Computed values

When CH3OH* → CH2OH* + H* on Mo(110) already carrying 10.7 × 10¹⁴ F adatoms/cm² (1.12 nm² cell) is calculated with r2SCAN+rVV10//rev-vdW-DF2 (remark: the same calculation in rev-vdW-DF2 missed its lab check on clean surfaces' barriers; the layer rearranges into a higher form than its reference, and a lower one may exist; the layer has a lower arrangement that the search missed; the barrier may be too high, as the path starts above the reactants' lowest state; counts from the reactant's rearranged layer; the top may be too high, as its layer is in a higher form than the reactant's), the reverse activation barrier from the separately adsorbed products is 0.99 eV.